crystal  space group  system  functional  remark  result
gaseous Al2(NHtBu)2(NMe2)4 in the saturated vapor over solid Al2(NHtBu)2(NMe2)4  -  crystalline molecular solid, P21/c symmetry, primitive-cell Z = 2  r²SCAN-D4//rev-vdW-DF2  the same calculation in rev-vdW-DF2 missed its lab check on differences between like compounds; melting and decomposition are ignored; this method overstates metal-organics' vapor pressures, on average over tenfold  mol. frac. at temp. where VP is 1 Torr 1
bare TiN(111), ending in Ti  -  surface Ti atom (bonded to 3 N, and to O and Ru of the adsorbate; 0.2 Å above the adsorbate-free surface's top heavy atom) beside reacted RuO4 (split into Ru (on Ti) and 4 × O (on Ti)), coverage 1.08 per nm²  RPBE ΔSCF on r²SCAN+rVV10 geometries  its lab check passed, but had no case like this; other products may be lower  Ti 2p3/2 binding energy shift relative to the substrate peak -0.12 eV
polar orthorhombic (Pca21) Hf0.5Zr0.5O2 with Zn on 3.12% of the cation sites and W on 3.12% of the cation sites  -  stress-free, one quasi-random Hf15Zr15ZnWO64 cell, single domain, axis 1 the long one and 3 along the polarization as counted from fluorite  r²SCAN+rVV10  not checked against measurements  e33 -1.63 C m⁻²; e31 -2.11 C m⁻²; e32 -1.77 C m⁻²; e15 -0.31 C m⁻²; e24 0.64 C m⁻²
Ta  Im-3m  randomly placed Ar atoms on Ta sites, 3.0 per 100 lattice sites  PBEsol  many defects may have changed form on relaxing  DOS at E_F 1.2 states/(eV atom)